Calculated properties

Formula & Symmetry & System & Theory & Remark & Result \\
\hline
HfSiO4 & I41/amd & selenium atom occupying an oxygen lattice site (Se(O)), in the growth that favours it most, with chemical potentials relative to the elements of 0 eV for Se and -3.5 eV for O & r²SCAN with HSE06 band edges & not checked against measurements & formation energy ΔE_f with the Fermi level at the center of the bandgap 3.96 eV \\
amorphous mixed oxide of indium, gallium and zinc in the atomic proportions 2:3:1 & - & In atom (bonded to 5 O; to 6 O without the defect; 2.97 Å from the defect) at an O vacancy holding one H (charge -1; as H on metal; the missing O was bonded to 1 In, 2 Ga and 1 Zn; nearest metals Ga at 1.6 Å, Ga at 1.8 Å, Zn at 2.5 Å, In at 2.8 Å and Ga at 3.3 Å) & HSE06 on r²SCAN geometries & such values missed their lab check, which had only other elements; a learned potential made the glass; metals trap two of the electrons, and in HSE06 such forms are almost never as stable as charge +1 & ¹¹⁵In NQCC (C_Q) 194 MHz \\
amorphous In-Ga-Zn oxide (In:Ga:Zn = 3:2:1) & - & In atom (bonded to 6 O at 2.09 to 2.44 Å), defect-free, quenched sample 4 & HSE06 on r²SCAN geometries & such values missed their lab check, which had only other elements; a learned potential made the glass & ¹¹⁵In NQCC (C_Q) -192 MHz \\
amorphous In-Ga oxide (In:Ga = 3:1) & - & O atom (neighbours In at 2.14 Å (which has 4 O), In at 2.21 Å (6 O), In at 2.27 Å (5 O), In at 2.27 Å (6 O); 2.16 Å from the defect) at an O vacancy (charge +2; the missing O was bonded to 3 In and 1 Ga; nearest metals In at 2.1 Å, In at 2.2 Å, In at 2.6 Å, Ga at 2.6 Å and In at 3.6 Å), 1 eV broadening, energy scale calibrated to ZnO's measured peak & LAK with a full core hole on r²SCAN geometries & such values missed their lab check; a learned potential made the glass & oxygen K-edge XAS onset (0.25 Mb cross-section threshold) 531.84 eV; centroid energy of the O K-edge absorption spectrum between 528 and 548 eV 537.79 eV; X-ray absorption peak energy E_p (O K edge, 1st of 2 peaks) 533.6 eV; O K-edge XAS peak position (peak 2 of 2) 537.0 eV \\
polar orthorhombic HfO2 & Pca21 & nitrogen atom occupying an oxygen lattice site next to a nitrogen atom occupying an oxygen lattice site (N(O)–N(O)), charge +4, at a 4-fold site of O, C1 symmetry, atom: one of the defect's two N, with 1 N and 3 Hf as neighbours & r2SCAN & - & maximum eigenvalue of the atom's 3×3 on-site Hessian block (all other atoms frozen) 122.5 eV/Å²; middle eigenvalue of the on-site force-constant matrix with all other atoms held fixed 14.7 eV/Å²; minimum principal value of the onsite force-constant tensor Φ_ii (all other atoms clamped) 3.21 eV/Å² \\
amorphous mixed oxide of indium, gallium and zinc in the atomic proportions 1:2:1 & - & In atom (bonded to 5 O; 2.94 Å from the defect) at an O vacancy holding two H (charge +2; as one H on metal and a hydroxyl; the missing O was bonded to 1 In, 1 Ga and 1 Zn; nearest metals Zn at 1.9 Å, Ga at 2.1 Å, In at 2.9 Å, Ga at 3.3 Å and Ga at 3.3 Å) & r2SCAN & such values missed their lab check, which had only other elements; a learned potential made the glass & ¹¹⁵In NQCC (C_Q) 159 MHz; EFG asymmetry parameter η 0.82 \\
Rh in place of one Si atom 1.9 Å below the Si-terminated PtSi(011) surface & - & axes b < a < c & RPBE on rescaled rev-vdW-DF2 geometries & the same calculation in rev-vdW-DF2 missed its lab check on pure metals & E_f(Rh_Si) with respect to solid Rh and Si 1.35 eV; E_seg (vs. equivalent site 5.1 Å deep, negative when this site is preferred) -0.17 eV \\
bare WC(0001), ending in W & - & ordered monolayer of the phosphonic acid C6H7O3P (R-PO(OH)2 → RPO3H* + ½ H2, R = phenyl), 3.9 molecules per nm², 2 per cell & rev-vdW-DF2 & not checked against measurements & ΔE_rxn per molecule (vs uncoated surface + gas, negative if favourable) -3.11 eV; reaction energy per unit area relative to the uncoated surface and gas-phase molecules (negative = favorable) -12.1 eV/nm²; work function of the bare surface 5.12 eV \\
TiSi2 & Cmcm & dissolved Ge, rich limits set by the pure elements or spontaneous vacancies, ignoring other compounds & PBEsol on r²SCAN geometries & the same calculation in r2SCAN missed its lab check & activation energy for Si-vacancy-mediated diffusion at equilibrium under Ti-rich conditions, referenced to the most stable site 0.78 eV; equilibrium E_a for Si-vacancy-assisted diffusion from the ground-state site, Si-rich 1.79 eV \\
β-Si3N4 & P63/m & rhodium atom occupying a silicon lattice site (Rh(Si)), charge 0, spin 1/2, about Cs symmetry, nucleus: Si with 4 N at 1.71 to 1.72 Å, 3.11 Å from the atom with the most spin & DD-PBE0 on HSE06 geometries & - & integrated spin magnetization in the atom's Voronoi volume 0.006 electrons \\
NaCl-type ZnO with La on 8.33% of cation sites, compensated by 4.17% cation-site vacancies & - & stress-free, one quasi-random Zn42La4O48 cell & LDA & the same calculation in r2SCAN+rVV10 missed its lab check & total energy difference with respect to the wurtzite phase 168.7 meV per formula unit \\
fluorine-terminated silicon (100) in the 2×1 reconstruction (one F at each end of every dimer) & - & one impact of a neutral 35 eV Ar atom, incident along the normal, aimed at a point 0.1 Å from the highest atom, which is F, on a line that passes 0.11 Å from F 1.5 Å above the top and 0.60 Å from Si at the top, slab at 0 K, depths below the host's highest atom, negative above it & r²SCAN molecular dynamics & one trajectory, not a mean & ΔPE at 66.1 fs 15.02 eV; ΔPE at 105 fs 24.01 eV; ΔPE at 188.7 fs 22.35 eV; ΔPE at 272.4 fs 20.15 eV; ΔPE at 353.4 fs 18.34 eV; ΔPE at 437.4 fs 15.36 eV \\
Ir(acetylacetonato)3 on (211)-oriented Ir with predeposited Al at an areal density of 4.4 atoms/nm² & - & 1.82 nm² cell, acac: acetylacetonate & RPBE//rev-vdW-DF2 & the same calculation in rev-vdW-DF2 missed its lab check on clean surfaces & ΔE_ads (negative for stable adsorption) 0.84 eV; change in E_ads with respect to the pristine surface (positive = less strongly bound) 1.17 eV \\
amorphous gallium-zinc oxide (1:1 Ga:Zn) & - & O atom (of a hydroxyl; neighbours Ga at 1.86 Å (which has 4 O), Zn at 1.97 Å (4 O); H at 0.986 Å; 0.99 Å from the defect) at interstitial H (charge +1; as a hydroxyl; nearest metals Ga at 2.4 Å, Zn at 2.4 Å, Ga at 2.7 Å, Ga at 2.7 Å and Zn at 2.9 Å), 1 eV broadening, energy scale calibrated to ZnO's measured peak & r²SCAN with half a core hole & such values missed their lab check; a learned potential made the glass; includes a lasting rearrangement of the glass & oxygen K-edge XAS onset (0.25 Mb cross-section threshold) 534.07 eV; centroid energy of the O K-edge absorption spectrum between 528 and 548 eV 540.53 eV; E_peak of the O K-edge absorption (single peak) 540.4 eV \\
amorphous indium-zinc oxide (5:1 In:Zn) & - & In atom (bonded to 5 O; 3.04 Å from the defect) at interstitial H (charge +1; as a hydroxyl; nearest metals In at 2.6 Å, In at 2.7 Å, In at 2.8 Å, In at 2.9 Å and In at 3.0 Å) & HSE06 on r²SCAN geometries & such values missed their lab check, which had only other elements; a learned potential made the glass & ¹¹⁵In NQCC (C_Q) 180 MHz \\
amorphous gallium-zinc oxide (1:5 Ga:Zn) & - & O atom (bonded to 1 Ga and 3 Zn; 3.12 Å from the defect) at an O vacancy holding one H (charge -1; as H on metal; the missing O was bonded to 2 Ga and 1 Zn; nearest metals Ga at 1.4 Å, Ga at 1.6 Å, Zn at 1.7 Å, Zn at 3.2 Å and Zn at 3.3 Å) & r2SCAN & not checked against measurements; a learned potential made the glass; it may ionize in a larger cell; metals trap two of the electrons, and in HSE06 such forms are almost never as stable as charge +1; without the cell's charged background, about 0.2 eV higher per unit of positive charge; with the core hole its sign may differ & O 1s BE shift (initial state only) vs. mean O BE of the defect-free film -0.08 eV; ΔE_B(O 1s, initial state) with respect to the same site in the defect-free cell -0.32 eV \\
Ge(111) with one F bonded to every outermost Ge atom & - & etch step (*Ge)2GeF2 + Br2(g) → (*Ge)GeBrF2 + *GeBr (Br2 breaking the Ge-Ge back bond; once the site has reacted with 1 F2), 1.25 nm² cell & r²SCAN+rVV10 & a ligand bridges two atoms, which the equation doesn't show; an adsorbed atom starts beneath the surface; other bonds change too & zero-point energy correction to the reaction energy, from separated reactants to product 0.00 eV \\
adlayer of iPr-amd on Al-terminated NiAl(100) & - & 1.49 nm² cell, iPr-amd: N,N'-diisopropylacetamidinate & optB88-vdW//rev-vdW-DF2 & not checked against measurements & integral formation energy per adsorbate at 0.7 nm⁻² coverage, vs. CH4(g), NH3(g) and H2(g) 3.72 eV; integral formation energy per adsorbate at 1.3 nm⁻² coverage, vs. CH4(g), NH3(g) and H2(g) 3.70 eV; integral formation energy per adsorbate at 2.0 nm⁻² coverage, vs. CH4(g), NH3(g) and H2(g) 4.00 eV \\
amorphous indium-zinc oxide (2:1 In:Zn) & - & O atom (of a hydroxyl; neighbours Zn at 1.96 Å (which has 4 O), In at 2.18 Å (6 O); H at 0.979 Å; 0.98 Å from the defect) at interstitial H (charge +1; as a hydroxyl; nearest metals Zn at 2.4 Å, Zn at 2.5 Å, In at 2.6 Å, Zn at 2.6 Å and Zn at 3.0 Å) & r2SCAN & such values missed their lab check; a learned potential made the glass & C_Q (e²qQ/h) of ¹⁷O -5.59 MHz; EFG asymmetry parameter η 0.66 \\
α-quartz SiO2 & P3221 & Al on Si's site next to S on O's site, charge 0, spin 1/2, about C1 symmetry, nucleus: O with 1 Si at 1.59 Å and 1 Al at 1.71 Å, 2.85 Å from the atom with the most spin & HSE06 & - & a_iso(¹⁷O) -13.0 MHz; anisotropic ¹⁷O hyperfine coupling constant b (A∥ = a + 2b) -7.43 MHz; electric quadrupole interaction constant eQV_zz/h of O-17 -3.38 MHz; EFG asymmetry parameter η 0.20; integrated spin magnetization in the atom's Voronoi volume 0.043 electrons; s-orbital spin population in the atom's PAW sphere 0.002 electrons \\
(0001) surface of α-Al2O3, hydroxylated with 15.3 bridging OH per nm² & - & reaction O-H* + AsCl3 → O-AsCl2* + HCl (first ligand exchange), 1.37 nm² cell & r²SCAN+rVV10 & - & E_HOMO (slab, vs. vacuum, before reaction) -5.57 eV; pre-reaction slab LUMO (vs. vacuum) -0.60 eV; highest occupied level of the slab relative to the vacuum level after the reaction and removal of any gaseous product -6.55 eV; vacuum-referenced LUMO level of the slab after the step and desorption of any gaseous product -1.97 eV \\
SiH3Cl* → SiH3* + Cl* on the Si-terminated TaSi2(10-12) surface with 3.9 N(CH3)2/nm² preadsorbed & - & 1.53 nm² cell & optB88-vdW//rev-vdW-DF2 & not checked against measurements; a pose with a barely broken bond is lower; an adsorbed state may be short-lived; the surface itself rearranges; the layer rearranges into a higher form than its reference, and a lower one may exist & energy of reaction with all species adsorbed separately -0.24 eV \\
T-phase (P42/nmc) Hf0.5Zr0.5O2 (101) film with 6 layers of metal ions and vacuum on both sides & - & indexed on a 3.6 × 3.6 × 5.2 Å cell, Hf and Zr in alternate planes, bare, doped with 1 N for O and 1 F for O per 45 Å² cell, dopants in the middle layers & r²SCAN+rVV10 & not checked against measurements; the doped film is only metastable & average cation coordination of N 4; ⟨d_bond⟩ of N 2.120 Å; average net Bader charge per N atom -1.67 e; average cation coordination of F 4; ⟨d_bond⟩ of F 2.360 Å; average net Bader charge per F atom -0.82 e \\
a 6-atom Ag cluster on monolayer MoSe2 & - & unreacted with the surface & PBEsol & the same calculation in r2SCAN+rVV10 missed its lab check; the flat form isn't level & energy change on going from the flat-lying to the heaped or upright form -0.29 eV \\